First-principles data

r2SCAN on HSE06 geometries gives a H–Be defect pair (Hᵢ–Be_B) in zinc-blende BN (charge -1, spin 1/2, about C3v symmetry, nucleus: B with 4 N at 1.54 to 1.59 Å and 1 H at 1.62 Å, 1.62 Å from the atom with the most spin, mean of 3 alike) (remark: this charge is never the stable one) a ¹¹B quadrupolar coupling constant C_Q of -0.48 MHz and a site spin magnetisation (Voronoi-cell integration) of 0.003 electrons.